Simulation summary

When ordered Ge$_{0.25}$Si$_{0.75}$O$_2$ in Pmmm is calculated with DFT (PBEsol), the longest distance from Ge to its first shell of neighbours is 1.892 Å.